Calculated properties

| formula | space group | system | theory | theoretical band gap [eV] | observed |
|---|---|---|---|---|---|
| ScB7N8 | Amm2 | - | GFN1-xTB (tight binding) | 0.55 | - |
| O4Sn3Sr | - | ultrathin sheet | PW91 | 1.90 | - |
| AlGa2P3O12 | C2 | +3% uniaxial strain along [010] | HSE06@PBE | 6.50 | - |
| cubic HfO2 | No. 225 | - | HSE06@PBE | 5.56 | HfO2 (monoclinic, P21/c): band gap = 6.0 eV (approximate) |
| Al2As7Ga2In3 | No. 160 | (0001) plane strained biaxially by +1% | PBEsol | 0.00 | - |
| O4TaY | No. 115 | - | HSE06@PBE | 4.38 | O4TaY (phase not stated): optical gap = 5.1 eV (undoped, absorption and luminescence spectra) |
| ReCoP | Pnma | +3.38% shear strain between [010] and [100] | LDA | 0.00 | - |
| Hg3SSe2 | No. 119 | with the lattice vectors of Cd3SSe2 | PBE | 0.00 | - |